Computed values

crystal & space group & case & method & result \\
\hline
MgCu2SiS4 & Pmn21 & Ti substituting for Cu, 1 in 8 & PBEsol+DMFT & maximum PM-phase persistent d-shell moment 2.654 Bohr magnetons; largest instantaneous d-electron local moment 2.787 Bohr magnetons \\
CuAg$_{2}$Co$_{2}$ & No. 12 & (001) face, 11.0 Å film & PBEsol+DMFT & maximum PM-phase persistent d-shell moment 1.359 Bohr magnetons; largest instantaneous d-electron local moment 1.764 Bohr magnetons; QP mass enhancement 3.854 \\
Co4Ag5Cu3 & P3m1 & Fe substituting for Cu (site 3 of 3), 16.7% Fe & PBEsol+DMFT & maximum PM-phase persistent d-shell moment 2.376 Bohr magnetons; largest instantaneous d-electron local moment 2.677 Bohr magnetons \\
Ni$_{5}$CoFe$_{4}$Mn$_{2}$ & No. 25 & - & PBEsol+DMFT & maximum PM-phase persistent d-shell moment 2.627 Bohr magnetons; largest instantaneous d-electron local moment 3.061 Bohr magnetons \\
L12 Pt$_{3}$Cr & - & - & PBEsol+DMFT & maximum PM-phase persistent d-shell moment 3.513 Bohr magnetons; largest instantaneous d-electron local moment 3.760 Bohr magnetons \\
GaRhZr$_{4}$ & No. 97 & neutral vacancy on the Rh sublattice, 24-atom cell & PBEsol+DMFT & maximum PM-phase persistent d-shell moment 0.000 Bohr magnetons; largest instantaneous d-electron local moment 1.227 Bohr magnetons \\
FeMnSi$_{2}$ & No. 225 & Cu dopant on a Mn site, 1 in 8 & PBEsol+DMFT & maximum PM-phase persistent d-shell moment 0.202 Bohr magnetons; largest instantaneous d-electron local moment 1.722 Bohr magnetons \\
SnNi$_{2}$Zr$_{2}$ & No. 136 & (100) face, 7.0 Å film & PBEsol+DMFT & maximum PM-phase persistent d-shell moment 0.066 Bohr magnetons; largest instantaneous d-electron local moment 1.052 Bohr magnetons; QP mass enhancement 1.100 \\